How well do first-principles methods describe Cu2CdGeTe4 (I-42m)?

Lattice constant c. Calculations give 12.02 Å with hybrid DFT (HSE06), 11.89 Å with DFT (PBEsol) and 12 Å with DFT (r2SCAN). Experiment gives 11.96 Å (tetragonal, XRD), 11.906 Å (tetragonal, XRD), 11.919 Å (tetragonal, X-ray diffraction) and 11.913 Å (stannite, 300 K).

Density. Calculations give 6.24 g/cm³ with HSE06+D3, 5.91 g/cm³ with hybrid DFT (HSE06), 5.958 g/cm³ with DFT (r2SCAN), 6.14 g/cm³ with HSEsol, 6.06 g/cm³ with r2SCAN+rVV10 and 6.11 g/cm³ with DFT (PBEsol). Measurements give 6.12 g/cm³ (stannite, 300 K, X-ray).

Lattice constant a. Calculations give 6.183 Å with DFT (r2SCAN), 6.201 Å with hybrid DFT (HSE06) and 6.141 Å with DFT (PBEsol). Experiment gives 6.14 Å (tetragonal, XRD).